Ta2C on 3C-SiC(001); r²SCAN; interfacial energy: 2.51 J/m2
Ti3Pt5 contact to ZnTe(110); r²SCAN; interfacial energy: 1.00 J/m2
Ni2Si contact to InGaAs2(110); r²SCAN; interfacial energy: 1.38 J/m2
ZrGe contact to InAlP2(001); r²SCAN; interfacial energy: 0.36 J/m2
Pd3P on 3C-SiC(110); r²SCAN; interfacial energy: 1.47 J/m2
TiCu2Al contact to ZnO(000-1); r²SCAN; interfacial energy: -1.95 J/m2
Pt2Ga3 on AlGaSb2(110); r²SCAN; interfacial energy: 0.51 J/m2
GdSi on GaAs(001); r²SCAN; interfacial energy: -0.90 J/m2
Nb contact to SiGe(100); r²SCAN; interfacial energy: -0.06 J/m2
NbTe2 contact to Si(100); r²SCAN; interfacial energy: 0.96 J/m2
Mg3La contact to α-Ga2O3(11-20); r²SCAN; interfacial energy: -5.85 J/m2
Mo5Si3 contact to Si(111), with Sc segregated at the interface; r²SCAN; interfacial energy: 0.80 J/m2
FeCo2Si contact to 4H-SiC(0001); r²SCAN; interfacial energy: 3.48 J/m2
ZrH contact to ZnO(0001); r²SCAN; interfacial energy: -4.07 J/m2
Pt2Si contact to Ga2AsSb(110); r²SCAN; interfacial energy: 0.50 J/m2
IrSi on Si(110), with segregated As; r²SCAN; interfacial energy: 1.04 J/m2